First-principles data

| Compound | Symmetry | Case | Method | Result | experiment |
|---|---|---|---|---|---|
| sodium tungsten fluoride (NaWF4) | P2/c | - | r2SCAN+U | energy of formation -2.67 eV per atom | - |
| ordered LaIn0.5Al0.5O3 | R-3 | - | HSE06 | calculated least direct gap 6.02 eV | - |
| lanthanum iridium silicide (La2IrSi) | Pmc21 | - | r2SCAN | net moment 0.00 μB per atom | - |
| silver bismuth telluride | R-3m | - | r2SCAN | centre of the filled Ag d states -4.08 eV | - |
| barium silver phosphide (BaAgP) | P63/mmc | - | r2SCAN | energy of formation -0.89 eV per atom | - |
| As3 Ge1 Ta4 | Pmmn | spin polarisation off | r2SCAN | energy of formation -0.37 eV per atom | - |
| zirconium disulfide | Pnma | - | r2SCAN | density 4.73 g/cm³; cohesive energy 5.50 eV/atom | ZrS2 (P-3m1): density = 3.82 g/cm³ (pycnometry), cohesive energy = 5.98 eV per atom (heats of formation) |
| cadmium thallium arsenide (CdTlAs) | P4/nmm | - | r2SCAN+rVV10 | energy of formation -0.10 eV per atom | - |
| sodium hydroxide | Pbcm | - | r2SCAN+rVV10, Reuss's bound at 300 K | Reuss bulk modulus at 300 K by r2SCAN 38 GPa | - |
| PbMgSc2O5 | Cmcm | - | r2SCAN | density 6.05 g/cm³; energy above competing phases 111 meV/atom; cohesive energy 5.95 eV/atom | - |
| manganese aluminum silicide (MnAlSi) | P4mm | - | PBE | net moment 0.01 μB per atom | - |
| Ag3 As1 Cl6 | P21/m | - | r2SCAN | calculated least direct gap 1.60 eV | - |
| sodium cadmium chloride (Na2CdCl4) | Pbam | - | r2SCAN | volume 23.6 Å³ per atom | - |
| SrBiO2Cl | Cmcm | (010) surface | r2SCAN+rVV10 | ionization potential 6.12 eV | - |
| lithium beryllium bromide (Li2BeBr4) | I-42m | - | PBE | volume 27.3 Å³ per atom | - |
| CoSb2O6 | P42/mnm | - | r2SCAN | energy of formation -1.51 eV per atom | - |